Computed values

With HSE06, we obtain for vacant As site near the boundary between HfO₂ and GaAs(110) (5.0 Å from interface 1 toward the GaAs bulk, top (110) GaAs/HfO₂ boundary, bonds to 4 Ga) (remark: one site in one model; a metastable level; this method missed its lab check) a defect transition level (+3/+2) above EV of GaAs of 0.11 eV, an E_CBM(GaAs) − ε(+3/+2) of 1.14 eV, an E(+3/+2) − EV, with EV of amorphous HfO₂ of 3.54 eV, an E_CBM(a-HfO₂) − ε(+3/+2) of 2.02 eV, a defect transition level (+1/0) above EV of GaAs of 0.79 eV and an E_CBM(GaAs) − ε(+1/0) of 0.46 eV.